Computed values

1. unsupported 6-cation-layer HfO₂ (100) slab cleaved from the centrosymmetric orthorhombic Pbcn phase, top and bottom surfaces each with 1 H₂O added per 30 Å², Miller indices of the 4.9 × 5.7 × 5.2 Å cell: r2SCAN+rVV10 (remark: this method missed its lab check) specific surface energy (mean of both faces, relative to the crystal and free H2O at 0 K) 1.11 J/m^2, average adsorption energy E_ads per H₂O molecule, referenced to the clean slab (negative if favourable) -2.292 eV
2. isolated slab with 2 metal-atom layers built from bulk P42/nmc ZrO₂ in the (001) orientation, indices defined for lattice constants 3.6, 3.6, 5.2 Å, nothing adsorbed: r2SCAN+rVV10 (remark: not checked against measurements) specific surface energy (mean of both faces) 1.53 J/m^2, total energy relative to the bulk m-phase (P21/c) 1291.8 meV per cation, parent bulk phase energy with the monoclinic (P21/c) bulk set to zero 60.9 meV per cation, size of the vacuum-level shift from one face to the other 0.00 eV